Crystal  Symmetry  System  expt.  Method  Remark  Result
K2RbCsCl4  #10  neutral Cl self-interstitial, 32-atom cell  -  GGA-PBEsol  -  net spin magnetic moment per cell 1 μB; maximum site-projected spin moment 0.444 μB
(110)-oriented Ni3Ti5 surface  #123  4.2 Å film  -  r2SCAN+rVV10  -  average DOS within approximately ±0.2 eV of the Fermi level 1.020 states/eV per atom
MgGdAg  P-62m  (10-10) surface, 13.2 Å film  -  HSE06  not the ground state; doubtful: the result may have an error that comes from the set-up or the analysis  maximum site-projected spin moment 7.511 μB
Cr5Al  Cmmm  (100) surface, 8.2 Å film  -  GGA-PBEsol  doubtful  work function φ 4.9 eV
Cs2InBiI6  R-3  (10-10) surface, 7.7 Å film  -  HSE06  -  theoretical E_g (direct) 2.206 eV
(110)-oriented Zn4IrY5 surface  #123  9.9 Å film  -  GGA-PBEsol  -  γ_surf 1.2 J m-2
(11-20)-oriented NiPtO2 surface  #166  4.3 Å film  -  PET-OMat-S (machine-learned potential)  not the ground state  γ_surf 1.1 J m-2
(10-10)-oriented Al3RhIr2Hf3 surface  #189  6.2 Å film  -  HSE06  -  theoretical E_g 0.0 eV
Mg5Rh4In  P4/mmm  neutral Mg vacancy (site 1 of 3), 40-atom cell, from the pure elements  -  BEEF-vdW  doubtful: it includes the strain energy of another functional's geometry  E_form 3.2 eV
ZnCu4La5  #123  -  -  PET-OMat-S (machine-learned potential)  -  atomic volume 25 Å^3/atom
Se  P212121  neutral Se vacancy (site 4 of 4), 32-atom cell  undoped Se (P3121): band gap = 1.74 eV  HSE06+D3(BJ)  -  theoretical largest eigenvalue gap in the neighborhood of the Fermi level 2.228 eV; theoretical ε(lowest unoccupied) − ε(highest occupied) 2.228 eV
AlFe2W  #123  -  -  HSE06  -  theoretical E_g 0.0 eV
(100)-oriented NiNb2Ge2 surface  #12  12.8 Å film  -  HSE06  -  average DOS within approximately ±0.2 eV of the Fermi level 0.331 states/eV per atom
güggenite (Cu2MgO3)  -  P atom occupying a Mg lattice site, 25% P  -  r²SCAN  doubtful  change in cell volume per atom -1.829 %
LiRh4GaO8  F-43m  neutral Rh-on-Ga antisite, 56-atom cell, from the pure elements  -  PET-OMat-S (machine-learned potential)  -  E_form 3.5 eV
(10-10)-oriented La2GdO3 surface  #164  6.1 Å film  -  HSE06  -  average DOS within approximately ±0.2 eV of the Fermi level 0.286 states/eV per atom; near-E_F spin polarization -22.04 %